crystal; space group; method; shear modulus [GPa]; Young's modulus [GPa]
triclinic Nb5 Ta4 Ti2; P-1, No. 2; r2SCAN+rVV10; 44; 122
orthorhombic Ag1 Ba1; Pnma, No. 62; DFT-r2SCAN; 11; 29
orthorhombic Fe1 Mn1 P2; Pmc21, No. 26; DFT-r2SCAN; 128; 298
trigonal Ge1 Te2; P-3m1, No. 164; r2SCAN+rVV10; 8; 24
monoclinic Ba1 Cl5 Gd1; C2/c, No. 15; r2SCAN+rVV10; 18; 49
CaAg5In7; Imm2; DFT-r2SCAN; 25; 67
Fe14AlSi; P4/mmm; DFT-r2SCAN; 69; 182
cubic Mg1 Ru2 Sb1; Fm-3m, No. 225; r2SCAN+rVV10; 111; 279
hexagonal Cu2 Sn1 Zr1; P63/mmc, No. 194; DFT-r2SCAN; 55; 144
tetragonal Al1 Co2 Fe2; I4/mmm, No. 139; DFT-r2SCAN; 115; 287
tetragonal O1 Sc3 Sn1; P4/mbm, No. 127; r2SCAN+rVV10; 52; 135
CaCu2V2O8; P21/c; r2SCAN+U; 31; 83
rhombohedral Ag6 F12 Pd1; R-3, No. 148; DFT-r2SCAN; 12; 34
TiTaSe; P4/nmm; r2SCAN+rVV10; 50; 122
monoclinic Ca2 Cu1 Pt1; P21/m, No. 11; DFT-r2SCAN; 27; 69
HfTa3C4; R-3m; DFT-r2SCAN; 227; 550